r2SCAN+rVV10 run on triclinic C4H9N4Sb [P-1, #2] finished: mean Sb Bader volume = 26.0 Å3, mean C Bader volume = 8.6 Å3, mean N Bader volume = 14.3 Å3, mean H Bader volume = 7.0 Å3
DFT-r2SCAN run on TaPd6Cu3 [P21/m] finished: mean Ta Bader volume = 12.7 Å3, mean Pd Bader volume = 15.9 Å3, mean Cu Bader volume = 11.4 Å3
DFT-r2SCAN run on orthorhombic GaAu6Cu5 [Immm, #71] finished: mean Cu Bader volume = 11.0 Å3, mean Au Bader volume = 18.5 Å3, mean Ga Bader volume = 11.7 Å3
r2SCAN+rVV10 run on CuC10O2N2H8S2 [P-1] finished: mean N Bader volume = 9.2 Å3, mean H Bader volume = 6.1 Å3, mean Cu Bader volume = 12.0 Å3, mean C Bader volume = 10.2 Å3, mean O Bader volume = 14.0 Å3, mean S Bader volume = 27.3 Å3
DFT-r2SCAN run on hexagonal AlHf4C2N [P63/mmc, #194] finished: mean Hf Bader volume = 12.6 Å3, mean Al Bader volume = 23.6 Å3, mean C Bader volume = 13.6 Å3, mean N Bader volume = 12.7 Å3
DFT-r2SCAN run on orthorhombic SnIn2Pd3La3 [Amm2, #38] finished: mean La Bader volume = 22.8 Å3, mean Pd Bader volume = 24.7 Å3, mean In Bader volume = 24.2 Å3, mean Sn Bader volume = 26.1 Å3
DFT-r2SCAN run on La5Ni2Ge5 [C2/m] finished: mean La Bader volume = 23.3 Å3, mean Ni Bader volume = 17.4 Å3, mean Ge Bader volume = 27.7 Å3
DFT-r2SCAN run on tetragonal InZn2Rh4Fe [P4/mmm, #123] finished: mean Fe Bader volume = 10.3 Å3, mean Rh Bader volume = 16.7 Å3, mean Zn Bader volume = 10.9 Å3, mean In Bader volume = 13.8 Å3
DFT-r2SCAN run on orthorhombic Sn6Fe6Y [Immm, #71] finished: mean Y Bader volume = 15.4 Å3, mean Fe Bader volume = 13.7 Å3, mean Sn Bader volume = 21.6 Å3
DFT-r2SCAN run on rhombohedral V3GaNiSe8 [R3m, #160] finished: mean Ni Bader volume = 11.1 Å3, mean Ga Bader volume = 14.9 Å3, mean V Bader volume = 10.2 Å3, mean Se Bader volume = 26.7 Å3
DFT-r2SCAN run on FeRh2Pt5 [Fmmm] finished: mean Fe Bader volume = 9.8 Å3, mean Rh Bader volume = 13.8 Å3, mean Pt Bader volume = 16.1 Å3
DFT-r2SCAN run on orthorhombic AlZr6Se2 [Pnnm, #58] finished: mean Zr Bader volume = 19.2 Å3, mean Al Bader volume = 23.8 Å3, mean Se Bader volume = 24.4 Å3